amorphous SiO2 with 4.1 OH per nm², trihydrido(trimethylamine)aluminium adsorbed, 1.45 nm² cell by transition-state theory on r2SCAN+rVV10 (remark: not checked against measurements; one patch of a glass that a learned potential made; the slab has a lower form) → Arrhenius activation energy for molecular desorption (250 °C) 1.04 eV, log10 of the pre-exponential factor for molecular desorption in s⁻¹ at 250 °C 16.8, log10 of the rate coefficient for molecular desorption in s⁻¹ at 150 °C 4.4, log10 of the rate coefficient for molecular desorption in s⁻¹ at 250 °C 6.8, log10 of the rate coefficient for molecular desorption in s⁻¹ at 350 °C 8.4, log10 of the rate coefficient for molecular desorption in s⁻¹ at 450 °C 9.5
wurtzite CoO(0001) with 5.7 bridging OH per nm² (a model of cobalt's native oxide), HfCl4 adsorbed on a full inhibitor layer of butylphosphonic acid (bound by BuPO3H2 → PC4H10O3* + H*; 2.8 per nm²), 1.40 nm² cell, gas at 10 Pa by transition-state theory on r2SCAN+rVV10 (remark: not checked against measurements; it binds more strongly between the inhibitors; with estimated vibrations) → log10 of the equilibrium fractional coverage by the intact molecule at 250 °C, ignoring reactions -0.2
bare Cu(111), AlCl3 adsorbed on a full inhibitor layer of aniline (bound by aniline → C6H6N* + ½ H2; 5.4 per nm²), 1.48 nm² cell, gas at 10 Pa by transition-state theory on rev-vdW-DF2//r2SCAN+rVV10 (remark: not checked against measurements; with estimated vibrations) → log10 of the equilibrium fractional coverage by the intact molecule at 250 °C, ignoring reactions -6.3
non-crystalline Si3N4 with 4.3 surface NH2 and 4.3 surface NH per square nanometer, reaction N-H* + Si(NCO)4 → N-Si(NCO)3* + HNCO, cell footprint 1.16 nm², gas pressure set to 10 Pa by transition-state theory on r2SCAN+rVV10 (remark: not checked against measurements; its edge-sharing tetrahedra may be unusually reactive; one patch of a glass that a learned potential made; the slab has a lower form) → activation energy from the local Arrhenius slope for gaseous product desorption at 250 °C 0.48 eV, log10 A (s⁻¹) for desorption of the gaseous product at 250 °C 16.3, log10(k_des/s⁻¹) of the gaseous product at 250 °C 11.7
bare Ru(0001), bis(ethylcyclopentadienyl)ruthenium adsorbed on a full inhibitor layer of butyltrihydroxysilane (bound by Si(nBu)(OH)3 → SiC4H11O3* + ½ H2; 5.1 per nm²), 1.57 nm² cell, gas at 10 Pa by transition-state theory on r2SCAN+rVV10 (remark: not checked against measurements; with estimated vibrations) → log10 of the equilibrium fractional coverage by the intact molecule at 250 °C, ignoring reactions -8.5
hydroxylated monoclinic ZrO2(-111), with 4.5 bridging OH per nm², carrying the product of O-H* + MoO2(acac)2 → O-MoO2(acac)* + Hacac, H2 adsorbed, 1.33 nm² cell by r2SCAN+rVV10 → difference in cell dipole moment, after minus before adsorption (positive if its positive end points outward) 0.03 e Å, ΔE_ZPE of adsorption 0.09 eV, harmonic adsorption entropy at 250 °C and 1 bar -91 J/(mol K)
clean TiN(100), reaction Ru(EtCp)(NC4H4) → C11H12NRu* + H* (by C-H scission, on the surface's metal atoms; Ru(EtCp)(NC4H4) = (ethylcyclopentadienyl)(pyrrolyl)ruthenium) at a full inhibitor layer of acetic acid (bound by AcOH → C2H3O2* + ½ H2; 5.6 per nm²), less one molecule per cell,, cell footprint 1.78 nm², gas pressure set to 10 Pa by transition-state theory on rev-vdW-DF2//r2SCAN+rVV10 (remark: not checked against measurements; from a constrained structure, not a true saddle; with estimated vibrations) → log10 of the reactive uptake coefficient at 250 °C -10.8
bare Mo(110), reaction [C6H5N]H* + InCp → [C6H5N]In* + CpH (InCp = (cyclopentadienyl)indium) at a full inhibitor layer of aniline (bound by aniline → C6H6N* + ½ H2; 2.6 per nm²), 1.54 nm² cell, gas at 10 Pa by transition-state theory on optB88-vdW//r2SCAN+rVV10 (remark: not checked against measurements; an unconfirmed saddle; with estimated vibrations) → Arrhenius activation energy E_a with the adsorbed state as initial state, T = 250 °C 1.50 eV, log10 of the forward rate constant from the adsorbed state (s⁻¹) at 250 °C -2.3, log10 of the reverse rate constant in s⁻¹ at 250 °C 5.3, log10 of the reactive uptake coefficient at 250 °C -13.5